Calculated properties

According to GFN1-xTB (tight binding), tetragonal Si₃Sn (P-4m2, #115) ((001) biaxial strain, ε = +0.8%) has a lowest zone-centre optic mode frequency (negative when imaginary) of 74.71 1/cm.
According to PET-MAD-S 1.6 (machine-learned potential), Zr2SiPb (Pmn21) (remark: without LO-TO splitting) has a maximum zone-center phonon frequency (no LO-TO splitting) of 344 1/cm.
At the PET-MAD-S 1.6 (machine-learned potential) level, In3GaP3As (Pmm2) shows an atomic volume of 25 Å³/atom.
In the lab, CsICl2 (R-3m) shows a = 6.33, c = 12.21 Å (F5_1) and a density of 3.86 g/cm³. At the DFT-LDA level, rhombohedral CsICl₂ (R-3m, #166) shows a lattice parameter a of 6.002 Å, a c-axis length of 12.00 Å, a density of 4.398 g cm⁻³ and an average nearest-neighbor distance of 2.763 Å.
According to GGA-PBEsol, a sheet of MnGaAlS₄ (+4.5% in-plane uniaxial strain perpendicular to the shortest lattice vector) (remark: doubtful) has an electron work function of 3.8 eV.
According to GGA-PBE, trigonal PtSiCSn (P3m1, #156) (under 6 GPa) has a theoretical E_g of 0.0 eV.
According to PBE0@PBE, monoclinic HfZrO₄ (Pc, #7) (uniaxial strain ε = -1% along [100]) has a theoretical E_g of 6.4 eV.
According to PBE+D3(BJ), demicheleite-(Br) (BiSBr) (Pnma) (+0.75% uniaxial strain along [010]) has a distance from Bi to its farthest first-shell neighbor of 3.046 Å and an average Poisson strain of -0.283 %.